Simulation summary

YAu2Sn (Fm-3m) by r²SCAN => ratio of absorption cross-section to particle volume for a small sphere suspended in water at wavelengths of 400 to 700 nm 22 μm²/μm³, ratio of absorption cross-section to particle volume for a small sphere suspended in water at wavelengths of 700 to 1350 nm 2.9 μm²/μm³